Calculated properties

compound; symmetry; case; functional; volume change [%]
3R-tungsten disulfide; No. 160; at 1.5 GPa; PBE+D3(BJ); -2.608
NbSnS2; P63/mmc; at 3 GPa; DFT (r2SCAN); -3.395